gaseous SiCl(OEt), name: chloro(ethoxo)silicon by binary-encounter-Bethe (BEB) theory on G0W0 levels//ωB97X-D3(BJ) (remark: not checked against measurements) => total electron-impact ionization cross section Q_ion(70 eV) 14.0 Å², total electron-impact ionization cross section Q_ion(100 eV) 13.6 Å², total electron-impact ionization cross section Q_ion(200 eV) 10.6 Å², total electron-impact ionization cross section Q_ion(500 eV) 6.19 Å², total electron-impact ionization cross section Q_ion(1000 eV) 3.73 Å²
oxygen vacancy near the a-Y2O3/a-SiO2 interface, 1.3 Å into the amorphous SiO2 from interface 1, at a site bonded to 2 Si + 1 Y by DFT-r2SCAN (remark: one site in one model; a metastable level in HSE06; includes a wider rearrangement of the stack; not converged with the cell's size; the same calculation in HSE06 missed its lab check) => E_t − E_v (+2/+1), a-Y2O3 1.93 eV, E_t − E_v (+1/0), a-Y2O3 1.06 eV
monoclinic hafnium dioxide, Ca_Hf-Cu_i, in its lowest form at each charge by DD-r²SCAN (remark: not checked against measurements) => ΔV_rel (q = +1, E_F = E_V) 12.3 Å^3, relaxation volume (charge state +1, electron reservoir at the CBM) 13.6 Å^3, sensitivity of the defect formation energy to biaxial tensile strain in the (001) plane, charge state +1, electron chemical potential at the VBM -219 meV/%, strain derivative of the defect formation energy under uniaxial tension along [100], charge state +1, Fermi level at the VBM -122 meV/%
gaseous HfBr(NMe2)2, name: bromobis(dimethylamido)hafnium by binary-encounter-Bethe (BEB) theory on G0W0 levels//ωB97X-D3(BJ) (remark: not checked against measurements) => total electron-impact ionization cross section Q_ion(8 eV) 0.450 Å², total electron-impact ionization cross section Q_ion(10 eV) 1.28 Å², total electron-impact ionization cross section Q_ion(12 eV) 2.94 Å², total electron-impact ionization cross section Q_ion(15 eV) 6.19 Å², total electron-impact ionization cross section Q_ion(20 eV) 12.1 Å², total electron-impact ionization cross section Q_ion(30 eV) 20.1 Å²
O vacancy with added H near the Al2O3/In-terminated InP(001) interface, 0.1 Å into the amorphous Al2O3 from interface 1, the upper cation-terminated (001) face of InP against Al2O3 by DFT-r2SCAN (remark: one site in one model; includes a wider rearrangement of the stack; not checked against measurements) => E_bind of H (isolated-atom reference, positive = stable against loss of the atom), same charge +1 with and without the atom 3.56 eV, E_bind of H (isolated-atom reference, positive = stable against loss of the atom), same charge 0 with and without the atom 2.47 eV, E_bind of H (isolated-atom reference, positive = stable against loss of the atom), same charge -1 with and without the atom 2.59 eV, energy released on binding a free H atom with the Fermi level at the bottom of the InP conduction band 2.57 eV
amorphous Ga-Zn oxide (Ga:Zn = 2:1), O atom (bonded to 2 Ga and 2 Zn; 3.01 Å from the defect) at an O vacancy (charge 0; the missing O was bonded to 2 Ga and 1 Zn; nearest metals Ga at 1.5 Å, Ga at 1.6 Å, Zn at 1.6 Å, Zn at 3.7 Å and Ga at 3.8 Å) by LAK on r²SCAN geometries (remark: such values missed their lab check; a learned potential made the glass) => ¹⁷O quadrupole coupling constant (C_Q) 4.52 MHz
Rh(hfac)(CO)2* → Rh(CF3C(O)CC(CF3)O)(CO)2* + H* on Rh(111) + 4.5 C2H5/nm², 1.57 nm² cell, hfac: hexafluoroacetylacetonate by rev-vdW-DF2 (remark: this method missed its lab check on clean surfaces' barriers; the barrier may be too high, as the path starts above the reactants' lowest state) => E_TS − E_IS, with the adsorbed reactant as initial state 1.57 eV, transition-state level on the energy profile, with the gas-phase reactant as zero -0.74 eV, ΔΔE_TS (covered − clean, each vs. gas phase) 1.28 eV
interphase-boundary diffusion of C along the coincidence-matched Cu(111)/W(110) interface, matched at 10:8 surface cells, rotated by 5.3°, W strained by -0.3% and -2.3% by DFT-PBEsol (remark: the same calculation in r2SCAN missed its lab check; an idealized interface) => activation energy for diffusion along [-101] (including any defect formation energy) 1.35 eV, activation energy for diffusion along [1-21] (including any defect formation energy) 1.29 eV, activation energy in the easiest direction minus the bulk value 0.09 eV, difference between grain-boundary and bulk activation energies plus segregation energy (lowest-barrier direction) -1.76 eV
amorphous In2O3, In atom (with a share of the trapped electrons; neighbours O at 2.12, 2.15 and 2.22 Å; nearest metal In at 2.82 Å; 1.8 Å from the defect) at an O vacancy with one H 2.6 Å away (charge -1; as H on metal; the missing O was bonded to 4 In; the metals nearest to the vacant site are In at 1.8 Å, In at 2.1 Å, In at 2.3 Å, In at 3.0 Å and In at 3.9 Å) by DFT-r2SCAN (remark: such values missed their lab check, which had only other elements; a learned potential made the glass; it may ionize in a larger cell; metals trap two of the electrons, and in HSE06 such forms are almost never as stable as charge +1) => ¹¹⁵In NMR quadrupolar coupling parameter C_Q -270 MHz, EFG asymmetry parameter η 0.29
monoclinic arsenic(III) selenide, K_As defect, on the 4e site with 3 Se neighbours at a mean 2.42 Å, with the pure elements as reservoirs by rev-vdW-DF2 with HSE06 band edges (remark: not checked against measurements) => defect formation energy at mid-gap -1.04 eV, q minimizing the formation energy E_f(q) at E_F = E_g/2 above the VBM 0.00 e
wurtzite AlN in P63mc, B on Al's site next to B on Al's site, charge +1, C1 symmetry, atom: the defect's B with the longer distance to its nearest N, with 4 N as neighbours by DFT-r2SCAN => largest principal self-force constant with all other atoms frozen 20.2 eV/Å², second-largest eigenvalue of the single-atom Hessian (all other atoms frozen) 16.7 eV/Å², lowest eigenvalue of the single-atom Hessian (all other atoms frozen) 13.2 eV/Å²
NH2/NH-terminated β-Si3N4(10-10) (4.5 NH2 nm⁻², 4.5 NH nm⁻²), band of the antisymmetric N-H stretch of hydrogen-bonded NH2 bonded to Si (6 modes per cell) at the reacting site before the step N-H* + HfCl4 → N-HfCl3* + HCl, 1.3 nm² cell by DFT-PBEsol (remark: not checked against measurements; rough, from few k-points) => in-plane infrared intensity I_x + I_y per cell 180 km/mol